Calculated properties

Crystal & Space group & System & Theory & Result & observed \\
\hline
NdNiGe & P4/nmm & - & DFT (r2SCAN) & density 7.67 g cm⁻³; formation energy ΔE_cp relative to the most competing phases 42 meV/atom; electronic density of states at the Fermi level N(E_F) 0.85 per eV per atom & - \\
tetragonal ThRhBC & P4/nmm, #129 & - & DFT (r2SCAN) & density 10.45 g cm⁻³; crystal binding energy relative to isolated atoms 7.04 eV atom⁻¹; electronic density of states at the Fermi level N(E_F) 0.231 per eV per atom & - \\
Te2SO7 & Pmn21 & - & r2SCAN+D4 & density 4.61 g cm⁻³; formation energy ΔE_cp relative to the most competing phases -47 meV/atom & density 4.61 g/cm³ (calculated from X-ray cell) \\
NaBaP & P-62m & - & r2SCAN+rVV10 & density 3.77 g cm⁻³; formation energy ΔE_cp relative to the most competing phases -75 meV/atom; crystal binding energy relative to isolated atoms 3.29 eV atom⁻¹ & - \\
tetragonal Cs3WO4F & I4/mcm, #140 & - & DFT (r2SCAN) & density 5.25 g cm⁻³; formation energy ΔE_cp relative to the most competing phases -9 meV/atom; crystal binding energy relative to isolated atoms 4.97 eV atom⁻¹ & - \\
trigonal CaAs2O6 & P-31m, #162 & - & r2SCAN+rVV10 & density 4.64 g cm⁻³; formation energy ΔE_cp relative to the most competing phases -84 meV/atom; crystal binding energy relative to isolated atoms 4.82 eV atom⁻¹ & - \\
triclinic TlBiF8 & P-1, #2 & - & r2SCAN+rVV10 & density 6.80 g cm⁻³; formation energy ΔE_cp relative to the most competing phases 25 meV/atom; crystal binding energy relative to isolated atoms 3.19 eV atom⁻¹ & - \\
tetragonal CaPb2I6 & I-4m2, #119 & - & rev-vdW-DF2 & density 4.73 g cm⁻³; formation energy ΔE_cp relative to the most competing phases 162 meV/atom & - \\
RaPd3 & Pnma & - & DFT (r2SCAN) & density 9.12 g cm⁻³; formation energy ΔE_cp relative to the most competing phases 59 meV/atom; crystal binding energy relative to isolated atoms 3.78 eV atom⁻¹; electronic density of states at the Fermi level N(E_F) 0.61 per eV per atom & - \\
trigonal Ba2NH3 & P3m1, #156 & - & DFT (r2SCAN) & density 4.30 g cm⁻³; crystal binding energy relative to isolated atoms 3.29 eV atom⁻¹ & - \\
rhombohedral La2RuI2 & R3m, #160 & - & optB86b-vdW & density 6.25 g cm⁻³ & - \\
orthorhombic YBC3 & Pmm2, #25 & no spin & r2SCAN+rVV10 & density 4.60 g cm⁻³; crystal binding energy relative to isolated atoms 6.88 eV atom⁻¹; electronic density of states at the Fermi level N(E_F) 0.201 per eV per atom & - \\
BaSnSi3O9 & P-6c2 & - & DFT (r2SCAN) & density 4.12 g cm⁻³; formation energy ΔE_cp relative to the most competing phases -28 meV/atom; crystal binding energy relative to isolated atoms 6.10 eV atom⁻¹ & - \\
tetragonal KCaP & P4/nmm, #129 & - & r2SCAN+rVV10 & density 1.98 g cm⁻³; crystal binding energy relative to isolated atoms 3.20 eV atom⁻¹ & - \\
cubic UNi5 & F-43m, #216 & - & DFT (r2SCAN) & density 11.71 g cm⁻³; formation energy ΔE_cp relative to the most competing phases 6 meV/atom; crystal binding energy relative to isolated atoms 5.00 eV atom⁻¹; electronic density of states at the Fermi level N(E_F) 0.60 per eV per atom & density 11.31 g/cm³ (face-centered cubic) \\
tetragonal BaRu2AsP & P4/mmm, #123 & - & DFT (r2SCAN) & density 7.14 g cm⁻³; crystal binding energy relative to isolated atoms 5.12 eV atom⁻¹; electronic density of states at the Fermi level N(E_F) 0.34 per eV per atom & - \\
Ba3IrC & Pmmm & - & r2SCAN+rVV10 & density 5.34 g cm⁻³; crystal binding energy relative to isolated atoms 4.54 eV atom⁻¹; electronic density of states at the Fermi level N(E_F) 0.60 per eV per atom & - \\
RbKCuP & Pnma & - & r2SCAN+rVV10 & density 3.38 g cm⁻³; formation energy ΔE_cp relative to the most competing phases 4 meV/atom; crystal binding energy relative to isolated atoms 2.77 eV atom⁻¹ & - \\
LaNiSnGe2 & I4mm & - & DFT (r2SCAN) & density 7.44 g cm⁻³; crystal binding energy relative to isolated atoms 4.47 eV atom⁻¹; electronic density of states at the Fermi level N(E_F) 0.248 per eV per atom & - \\
tetragonal CsPtSn4 & I4/mcm, #140 & - & DFT (PBE) & density 6.64 g cm⁻³; formation energy ΔE_cp relative to the most competing phases 27 meV/atom; crystal binding energy relative to isolated atoms 3.48 eV atom⁻¹; electronic density of states at the Fermi level N(E_F) 0.56 per eV per atom & - \\
cubic ThAs & Fm-3m, #225 & - & DFT (r2SCAN) & density 9.38 g cm⁻³; formation energy ΔE_cp relative to the most competing phases -232 meV/atom; crystal binding energy relative to isolated atoms 6.01 eV atom⁻¹; electronic density of states at the Fermi level N(E_F) 0.65 per eV per atom & - \\
As2O3 & Cc & - & DFT (r2SCAN) & density 3.84 g cm⁻³; formation energy ΔE_cp relative to the most competing phases 28 meV/atom; crystal binding energy relative to isolated atoms 4.09 eV atom⁻¹ & As2O3 (arsenolite, Fd-3m): density 3.87 g/cm³ (298 K, X-ray density); As2O3 (arsenolite, Fd-3m): cohesive energy 4.1007 eV per atom (0 K) \\
RbSrPd4 & F-43m & - & DFT (r2SCAN) & density 8.07 g cm⁻³; formation energy ΔE_cp relative to the most competing phases 39 meV/atom; crystal binding energy relative to isolated atoms 3.49 eV atom⁻¹; electronic density of states at the Fermi level N(E_F) 0.48 per eV per atom & - \\
PuPd2Si2 & I4/mmm & - & DFT (r2SCAN) & density 9.87 g cm⁻³; formation energy ΔE_cp relative to the most competing phases -65 meV/atom; crystal binding energy relative to isolated atoms 4.99 eV atom⁻¹; electronic density of states at the Fermi level N(E_F) 0.85 per eV per atom & - \\
cubic Cs2RbYF6 & Fm-3m, #225 & - & DFT (r2SCAN) & density 4.09 g cm⁻³; crystal binding energy relative to isolated atoms 4.72 eV atom⁻¹ & - \\
monoclinic AuPS4 & C2, #5 & - & optB86b-vdW & density 4.10 g cm⁻³; formation energy ΔE_cp relative to the most competing phases 15 meV/atom & - \\
Li3SbS4 & P-43m & - & r2SCAN+rVV10 & density 2.04 g cm⁻³; formation energy ΔE_cp relative to the most competing phases 121 meV/atom; crystal binding energy relative to isolated atoms 3.36 eV atom⁻¹ & - \\
chalcopyrite ZnSiAs2 & I-42d, #122 & - & r2SCAN+rVV10 & density 4.75 g cm⁻³; formation energy ΔE_cp relative to the most competing phases -111 meV/atom; crystal binding energy relative to isolated atoms 3.42 eV atom⁻¹ & density 4.72 g/cm³ (X-ray) \\
orthorhombic MnFeCo4Ge2 & Amm2, #38 & no spin & DFT (r2SCAN) & density 9.43 g cm⁻³; crystal binding energy relative to isolated atoms 4.00 eV atom⁻¹; electronic density of states at the Fermi level N(E_F) 1.699 per eV per atom & - \\
tetragonal PrNiGe3 & I4mm, #107 & - & DFT (r2SCAN) & density 7.47 g cm⁻³; electronic density of states at the Fermi level N(E_F) 0.213 per eV per atom & - \\
rhombohedral RhSnTe2 & R-3m, #166 & - & BEEF-vdW & density 7.53 g cm⁻³; electronic density of states at the Fermi level N(E_F) 0.68 per eV per atom & - \\
trigonal BaGe2H & P3m1, #156 & - & r2SCAN+rVV10 & density 5.44 g cm⁻³; crystal binding energy relative to isolated atoms 3.60 eV atom⁻¹; electronic density of states at the Fermi level N(E_F) 0.35 per eV per atom & - \\